First-principles data

crystal & symmetry & system & functional & remark & result \\
\hline
AlNb3 & Pm-3n & freestanding [110]-oriented nanowire, 0.46 nm in diameter,, 7-atom Al2Nb5 repeat unit, axial transport at 300 K & DFT-r2SCAN & not checked against measurements; magnetic here, unlike the bulk, perhaps spuriously & ballistic conductance (Fermi level shifted by -0.2 eV) 1.07 G₀; ballistic conductance (Fermi level shifted by -0.1 eV) 0.264 G₀; ballistic conductance (Fermi level shifted by +0.1 eV) 0.182 G₀; ballistic conductance (Fermi level shifted by +0.2 eV) 0.548 G₀ \\
Mo3Si & Pm-3n & Cu migration by the vacancy mechanism, on Mo's site, paired with a vacancy of Mo & optB86b-vdW on r²SCAN geometries & the same calculation in r2SCAN missed its lab check; an upper bound & activation energy of diffusion at a fixed vacancy concentration 1.58 eV \\
hydroxylated m-HfO2(-111) surface (OH coverage: 2.3 nm⁻² terminal, 2.3 nm⁻² bridging) & - & band of the bend of OH bonded to two Hf (the 4th highest in wavenumber of 4 such; one mode per cell) at the reacting site after the step O-H* + SiCl4 → O-SiCl3* + HCl, A_cell = 1.3 nm² & rev-vdW-DF2 & such values missed their lab check in r2SCAN+rVV10; the product may have lower forms & harmonic wavenumber 750 cm-1 \\
N substituting for O near the SiO2/GaN interfaces on both polar faces & - & amorphous SiO2 on GaN(000-1) (N face), interface no. 2, 6.0 Å from the interface into the SiO2, site with 2 Si nearest neighbours & HISS & one site in one model; a metastable level in HSE06; includes a wider rearrangement of the stack; not converged with the cell's size; the same calculation in HSE06 missed its lab check & transition level above valence band of GaN (+2/+1) 2.27 eV \\
tetragonal TiSrO3 & - & Co incorporated on the Ti sublattice, total magnetic moment 1 μB for q = 0 and 2 μB for q = -1, metastable configuration at q = -1 & DD-r²SCAN + one-dimensional multiphonon theory with HSE06 coupling & the spin is unsure; a lower electronic state was found; depends on the cell's size; may include a distortion of the host itself; from an extrapolated curve; depends on where the coupling is taken; such values missed their lab check badly, and real capture can be far faster & direct multiphonon capture cross-section at 300 K (electron capture at charge 0) 3.6e-18 cm² \\
Ru(acac)2(CO)2* → Ru(acac)(CO)2* + acac* (acac = acetylacetonate) on Ru(0001) with a preadsorbed CH3 layer of 5.0 per nm² & - & 1.59 nm² cell, acac: acetylacetonate & harmonic transition-state theory on optB88-vdW//rev-vdW-DF2 & the same calculation in rev-vdW-DF2 missed its lab check on clean surfaces' barriers; may be too fast, as any rise to the separated fragments isn't counted & log10 of the forward rate constant in s⁻¹ (200 °C) -1.7; log10 of the forward rate constant in s⁻¹ (300 °C) 1.1; log10 of the forward rate constant in s⁻¹ (400 °C) 3.0 \\
Ta(CH3)3Cl2* → Ta(CH3)2Cl2* + CH3* on Ta-precovered, Si-terminated TaSi2(10-12) (17.7 Ta/nm²) & - & lateral cell area: 1.53 nm² & r²SCAN+rVV10//rev-vdW-DF2 & the same calculation in rev-vdW-DF2 missed its lab check on clean surfaces' barriers; the surface itself rearranges; it may split as it lands; the layer has a lower arrangement that the search missed; the saddle is mainly another motion than the bond's breaking & activation barrier from the adsorbed reactant 0.39 eV \\
diffusion of the pair of substitutional Sb and a vacancy on Si sites along the (112)[1-10] symmetric tilt grain boundary in C11b MoSi2 & - & - & DFT-r2SCAN & not checked against measurements & segregation energy from the same defect in bulk MoSi2 (negative if bound) -3.16 eV \\